First-principles data

* anatase TiO$_{2}$ supercell of 8 formula units with 2 Ti replaced by Bi and 1 O vacancy, lowest arrangement found, stress-free: r2SCAN+rVV10 (remark: this method missed its lab check; the anatase cell is probably only metastable; these methods wrongly put other TiO2 phases below rutile) energy with the rutile phase taken as zero -90.7 meV per formula unit